Simulation summary

According to r2SCAN on HSE06 geometries, a Co atom occupying a Hf lattice site in ordered Hf0.5Zr0.5O2 (Pc, no. 7) (polar orthorhombic phase, Hf and Zr in alternate (001) planes, charge +1, spin 1, about C1 symmetry, nucleus: Co with 6 O at 1.85 to 1.95 Å, part of the defect and with the most spin) (remark: transition-metal guests' couplings missed their lab check; a lower, rearranged state exists; the ground state is unsure; the orbital term is left out, and may be large; in a test radical the isotropic part was over 25% off the all-electron value) has an isotropic hyperfine coupling constant of ⁵⁹Co of -77.9 MHz and a ⁵⁹Co anisotropic HFCC T (A∥ = a_iso + 2T) of -51.0 MHz.

According to hybrid DFT (HSE06), interstitial Co in zinc-blende GaAs (charge +1, spin 1, about Td symmetry, nucleus: Co with 4 Ga at 2.57 Å and 6 As at 2.83 Å, part of the defect and with the most spin) (remark: transition-metal guests' couplings missed their lab check; the orbital term is left out, and may be large) has an isotropic hyperfine coupling constant of ⁵⁹Co of -136 MHz and a ⁵⁹Co anisotropic HFCC T (A∥ = a_iso + 2T) of 0.00 MHz.